DFT results

r2SCAN+rVV10 predicts that an isolated slab with 6 metal-atom layers built from bulk ferroelectric Pca21 Hf0.5Zr0.5O2 in the (001) orientation (polar axis c, Hf and Zr in alternate planes, 1×2 cell, with 2 × (OH⁻ added on the positive face and H⁺ added on the negative face), doped with 1 Sr for Hf and 1 O vacancy per 53 Å² cell, dopants in the outermost cation layer at the polarization's positive face) (remark: not checked against measurements; includes a lasting rearrangement of the host; sensitive to the arrangement of H) has a change in the vacuum level difference across the slab relative to the undoped slab (positively polarised face minus negatively polarised face) of 0.56 eV.
PBEsol on r2SCAN+rVV10 geometries gives an isolated slab with 6 metal-atom layers built from bulk ferroelectric Pca21 HfO2 in the (001) orientation (polar c axis, 1×2 supercell, 2 OH⁻ adsorbed on the positive surface and as many H⁺ on the negative, 2 Sc substituting for Hf and 1 O vacancy, all per 52 Å² cell, dopants in the central layers) (remark: not checked against measurements; sensitive to the arrangement of H; its sign can depend on which middle layer the dopants took) a change in the vacuum level difference across the slab relative to the undoped slab (positively polarised face minus negatively polarised face) of -1.37 eV.
r2SCAN on r2SCAN+rVV10 geometries gives a free-standing (001) film of 6 cation layers cut from polar orthorhombic (Pca21) HfO2 (polar axis c, 1×2 cell, with 2 × (OH⁻ added on the positive face and H⁺ added on the negative face), doped with 2 La for Hf and 1 O vacancy per 52 Å² cell, dopants in the middle layers) (remark: not checked against measurements; the doped film is only metastable; sensitive to the arrangement of H; its sign can depend on which middle layer the dopants took) a change in the vacuum level difference across the slab relative to the undoped slab (positively polarised face minus negatively polarised face) of -1.54 eV.
PBEsol on r2SCAN+rVV10 geometries gives a free-standing (001) film of 6 cation layers cut from polar orthorhombic (Pca21) HfO2 (polar axis c, 1×2 cell, with 2 × (OH⁻ added on the positive face and H⁺ added on the negative face), doped with 1 Ta for Hf and 1 N for O per 52 Å² cell, dopants in the middle layers) (remark: not checked against measurements; sensitive to the arrangement of H; its sign can depend on which middle layer the dopants took) a change in the vacuum level difference across the slab relative to the undoped slab (positively polarised face minus negatively polarised face) of -0.12 eV.
PBEsol on r2SCAN+rVV10 geometries predicts that a free-standing (100) film of 6 cation layers cut from polar orthorhombic (Pca21) Hf0.5Zr0.5O2 (polar axis c, Hf and Zr in alternate planes, 1×2 cell, bare, doped with 1 Ge for Hf per 51 Å² cell, dopants in the middle layers) (remark: not checked against measurements; includes the doped film's leaving its phase; its sign can depend on which middle layer the dopants took) has a change in the vacuum-level step ΔE_vac due to doping (high-E_vac minus low-E_vac surface, labeled before doping) of -0.12 eV.
r2SCAN on r2SCAN+rVV10 geometries gives an isolated slab with 6 metal-atom layers built from bulk ferroelectric Pca21 ZrO2 in the (001) orientation (Ge-doped in the outermost cation plane of the positive polar face, 1 Zr replaced per 1×2 cell of 53 Å², 2 OH⁻ per cell added to that face and 2 H⁺ to the negative face, polar axis c) (remark: not checked against measurements; sensitive to the arrangement of H) a change in the vacuum level difference across the slab relative to the undoped slab (positively polarised face minus negatively polarised face) of -0.09 eV.
r2SCAN on r2SCAN+rVV10 geometries gives an isolated slab with 6 metal-atom layers built from bulk ferroelectric Pca21 Hf0.5Zr0.5O2 in the (001) orientation (polar axis c, Hf and Zr in alternate planes, 1×2 cell, with 2 × (OH⁻ added on the positive face and H⁺ added on the negative face), doped with 1 La for Hf and 1 interstitial H per 53 Å² cell, dopants in the outermost cation layer at the polarization's negative face) (remark: not checked against measurements; sensitive to the arrangement of H) a change in the vacuum level difference across the slab relative to the undoped slab (positively polarised face minus negatively polarised face) of 0.50 eV.
PBEsol on r2SCAN+rVV10 geometries gives an isolated slab with 6 metal-atom layers built from bulk ferroelectric Pca21 ZrO2 in the (001) orientation (polar axis c, 1×2 cell, with 2 × (OH⁻ added on the positive face and H⁺ added on the negative face), doped with 2 N for O and 1 O vacancy per 53 Å² cell, dopants in the outermost cation layer at the polarization's positive face) (remark: not checked against measurements; includes a lasting rearrangement of the host; sensitive to the arrangement of H) a change in the vacuum level difference across the slab relative to the undoped slab (positively polarised face minus negatively polarised face) of 0.54 eV.
r2SCAN on r2SCAN+rVV10 geometries gives an isolated slab with 6 metal-atom layers built from bulk ferroelectric Pca21 Hf0.5Zr0.5O2 in the (001) orientation (polar axis c, Hf and Zr in alternate planes, 1×2 cell, with 2 × (OH⁻ added on the positive face and H⁺ added on the negative face), doped with 2 N for O and 1 O vacancy per 53 Å² cell, dopants in the outermost cation layer at the polarization's negative face) (remark: not checked against measurements; includes a lasting rearrangement of the host; sensitive to the arrangement of H) a change in the vacuum level difference across the slab relative to the undoped slab (positively polarised face minus negatively polarised face) of -1.05 eV.
r2SCAN+rVV10 gives an isolated slab with 6 metal-atom layers built from bulk ferroelectric Pca21 HfO2 in the (001) orientation (Ce-doped in the outermost cation plane of the positive polar face, 1 Hf replaced per 1×2 cell of 52 Å², 2 OH⁻ per cell added to that face and 2 H⁺ to the negative face, polar axis c) (remark: not checked against measurements; sensitive to the arrangement of H) a change in the vacuum level difference across the slab relative to the undoped slab (positively polarised face minus negatively polarised face) of 0.02 eV.
PBEsol on r2SCAN+rVV10 geometries predicts that an isolated slab with 6 metal-atom layers built from bulk ferroelectric Pca21 HfO2 in the (001) orientation (polar axis c, 1×2 cell, with 2 × (OH⁻ added on the positive face and H⁺ added on the negative face), doped with 1 N for O and 1 F for O per 52 Å² cell, dopants in the middle layers) (remark: not checked against measurements; sensitive to the arrangement of H; its sign can depend on which middle layer the dopants took) has a change in the vacuum level difference across the slab relative to the undoped slab (positively polarised face minus negatively polarised face) of -0.25 eV.
r2SCAN+rVV10 predicts that an isolated slab with 6 metal-atom layers built from bulk ferroelectric Pca21 ZrO2 in the (001) orientation (polar c axis, 1×2 supercell, 2 OH⁻ adsorbed on the positive surface and as many H⁺ on the negative, 2 Al substituting for Zr and 1 O vacancy, all per 53 Å² cell, dopants in the central layers) (remark: not checked against measurements; the doped film is only metastable; sensitive to the arrangement of H; its sign can depend on which middle layer the dopants took) has a change in the vacuum level difference across the slab relative to the undoped slab (positively polarised face minus negatively polarised face) of 0.27 eV.
LDA on r2SCAN+rVV10 geometries predicts that an isolated slab with 6 metal-atom layers built from bulk ferroelectric Pca21 HfO2 in the (001) orientation (polar axis [001], 1×2 slab with 2 OH⁻ added to the positively poled face and 2 H⁺ to the negatively poled face, 2 Hf replaced by Nd and 1 O removed per 52 Å² cell, Nd in the outermost cation layer of the negatively poled face) (remark: not checked against measurements; sensitive to the arrangement of H) has a change in the vacuum level difference across the slab relative to the undoped slab (positively polarised face minus negatively polarised face) of 0.30 eV.
r2SCAN+rVV10 gives a free-standing (001) film of 6 cation layers cut from polar orthorhombic (Pca21) Hf0.5Zr0.5O2 (polar axis c, Hf and Zr in alternate planes, 1×2 cell, with 2 × (OH⁻ added on the positive face and H⁺ added on the negative face), doped with 1 Ti for Hf per 53 Å² cell, dopants in the middle layers) (remark: not checked against measurements; sensitive to the arrangement of H; its sign can depend on which middle layer the dopants took) a change in the vacuum level difference across the slab relative to the undoped slab (positively polarised face minus negatively polarised face) of 0.13 eV.
r2SCAN on r2SCAN+rVV10 geometries predicts that an isolated slab with 6 metal-atom layers built from bulk ferroelectric Pca21 HfO2 in the (001) orientation (polar c axis, 1×2 supercell, 2 OH⁻ adsorbed on the positive surface and as many H⁺ on the negative, 1 Ca substituting for Hf and 1 O vacancy, all per 52 Å² cell, dopants in the central layers) (remark: not checked against measurements; sensitive to the arrangement of H; its sign can depend on which middle layer the dopants took) has a change in the vacuum level difference across the slab relative to the undoped slab (positively polarised face minus negatively polarised face) of -1.44 eV.
r2SCAN on r2SCAN+rVV10 geometries predicts that an isolated slab with 6 metal-atom layers built from bulk ferroelectric Pca21 Hf0.5Zr0.5O2 in the (001) orientation (polar axis c, Hf and Zr in alternate planes, 1×2 cell, with 2 × (OH⁻ added on the positive face and H⁺ added on the negative face), doped with 2 Y for Hf and 1 O vacancy per 53 Å² cell, dopants in the outermost cation layer at the polarization's positive face) (remark: not checked against measurements; includes a lasting rearrangement of the host; sensitive to the arrangement of H) has a change in the vacuum level difference across the slab relative to the undoped slab (positively polarised face minus negatively polarised face) of 0.13 eV.
r2SCAN+rVV10 predicts that an isolated slab with 6 metal-atom layers built from bulk ferroelectric Pca21 HfO2 in the (001) orientation (polar c axis, 1×2 supercell, 2 OH⁻ adsorbed on the positive surface and as many H⁺ on the negative, 2 Sm substituting for Hf and 1 O vacancy, all per 52 Å² cell, dopants in the central layers) (remark: not checked against measurements; the doped film is only metastable; sensitive to the arrangement of H; its sign can depend on which middle layer the dopants took) has a change in the vacuum level difference across the slab relative to the undoped slab (positively polarised face minus negatively polarised face) of -1.46 eV.
LDA on r2SCAN+rVV10 geometries predicts that an isolated slab with 6 metal-atom layers built from bulk ferroelectric Pca21 HfO2 in the (001) orientation (Si-doped in the outermost cation plane of the positive polar face, 1 Hf replaced per 1×2 cell of 52 Å², 2 OH⁻ per cell added to that face and 2 H⁺ to the negative face, polar axis c) (remark: not checked against measurements; sensitive to the arrangement of H) has a change in the vacuum level difference across the slab relative to the undoped slab (positively polarised face minus negatively polarised face) of -0.22 eV.
r2SCAN on r2SCAN+rVV10 geometries gives an isolated slab with 6 metal-atom layers built from bulk ferroelectric Pca21 HfO2 in the (001) orientation (polar axis c, 1×2 cell, with 2 × (OH⁻ added on the positive face and H⁺ added on the negative face), doped with 1 Al for Hf and 1 interstitial H per 52 Å² cell, dopants in the middle layers) (remark: not checked against measurements; sensitive to the arrangement of H; its sign can depend on which middle layer the dopants took) a change in the vacuum level difference across the slab relative to the undoped slab (positively polarised face minus negatively polarised face) of 0.08 eV.
PBEsol on r2SCAN+rVV10 geometries gives an isolated slab with 6 metal-atom layers built from bulk ferroelectric Pca21 Hf0.5Zr0.5O2 in the (001) orientation (polar axis c, Hf and Zr in alternate planes, 1×2 cell, with 2 × (OH⁻ added on the positive face and H⁺ added on the negative face), doped with 2 Gd for Hf and 1 O vacancy per 53 Å² cell, dopants in the middle layers) (remark: not checked against measurements; the doped film is only metastable; sensitive to the arrangement of H; its sign can depend on which middle layer the dopants took) a change in the vacuum level difference across the slab relative to the undoped slab (positively polarised face minus negatively polarised face) of 0.19 eV.